Formula & Symmetry & System & measured & Method & Remark & Result \\
\hline
MgYAu₂Cd₂ & P3̄m1, no. 164 & - & - & WC & - & density of states within about 0.2 eV of the Fermi level 0.487 states/eV per atom \\
GaSb₂BAs₄ & P3m1, no. 156 & on the lattice of GaAl2BAs4 & - & r²SCAN & - & density of states within about 0.2 eV of the Fermi level 0.420 states/eV per atom \\
BaTaP₂ & R3̄m, no. 166 & - & - & r²SCAN & - & density of states within about 0.2 eV of the Fermi level 0.548 states/eV per atom; mean Fermi velocity 4.356 10⁵ m/s \\
InAl₃N₃As & R3m, no. 160 & -0.75% biaxial strain in the (0001) plane & - & GGA-PBEsol & - & density of states within about 0.2 eV of the Fermi level 0.131 states/eV per atom; energy relative to the unstrained cell 0.917 meV/atom; mean in-plane stress, positive in tension -1.686 GPa \\
NbV₂N & C2/m, no. 12 & - & - & r²SCAN & - & density of states within about 0.2 eV of the Fermi level 0.545 states/eV per atom; mean Fermi velocity 3.339 10⁵ m/s; Drude plasma energy (mean over directions) 4.006 eV; resistivity times mean free path, ρλ (mean over directions) 12.76 10⁻¹⁶ Ω m² \\
MoFe₃Si₂ & P4/mmm, no. 123 & - & - & LDA (VWN) & - & density of states within about 0.2 eV of the Fermi level 0.585 states/eV per atom \\
ZnNbF6 & P312 & at 5 GPa & - & LDA & - & density of states within about 0.2 eV of the Fermi level 1.294 states/eV per atom \\
Au & R3̄m, no. 166 & - & Au (Fm-3m): longitudinal speed of sound = 3240 m/s (293 K, hard drawn); Au (fcc, Fm-3m): shear modulus = 27 GPa, Young's modulus = 78 GPa; Au (phase not stated): Poisson's ratio = 0.42 (298 K, 99.8% purity) & r²SCAN & - & density of states within about 0.2 eV of the Fermi level 0.279 states/eV per atom; mean Fermi velocity 13.63 10⁵ m/s; shear modulus (Hill average) 21.52 GPa; Young's modulus (Hill average) 61.68 GPa; Poisson's ratio (Hill average) 0.433; longitudinal speed of sound in a polycrystal 3.130 km/s \\
YHfNi₄Ga₂ & P6̄m2, no. 187 & - & - & r²SCAN & - & density of states within about 0.2 eV of the Fermi level 0.618 states/eV per atom \\
MgRh₂Ga & Fm3̄m, no. 225 & - & - & r²SCAN & - & density of states within about 0.2 eV of the Fermi level 0.274 states/eV per atom; mean Fermi velocity 8.256 10⁵ m/s; shear modulus (Hill average) 93.48 GPa; Young's modulus (Hill average) 238.2 GPa; elastic constant C11 288.9 GPa; elastic constant C12 119.4 GPa \\
V2Ni & P-3m1 & - & - & LDA & - & density of states within about 0.2 eV of the Fermi level 1.454 states/eV per atom \\
ScZr₃Ga₂ & P4̄m2, no. 115 & - & - & HSE03 & - & density of states within about 0.2 eV of the Fermi level 0.621 states/eV per atom \\
WP2 & Cmc21 & +2.25% shear strain between [010] and [100] & - & r2SCAN-L & - & density of states within about 0.2 eV of the Fermi level 0.179 states/eV per atom \\
LiMn₃S₄F₂ & P3̄m1, no. 164 & - & - & LDA+U & - & density of states within about 0.2 eV of the Fermi level 0.218 states/eV per atom; spin polarisation near the Fermi level 99.04 %; largest spin moment on one atom 4.443 μB \\
Ca2AuPd & P4/mmm & - & - & LDA & - & density of states within about 0.2 eV of the Fermi level 0.448 states/eV per atom; mean Fermi velocity 6.750 10⁵ m/s \\
GePb5C2 & Pmm2 & - & - & r²SCAN & doubtful & density of states within about 0.2 eV of the Fermi level 0.316 states/eV per atom \\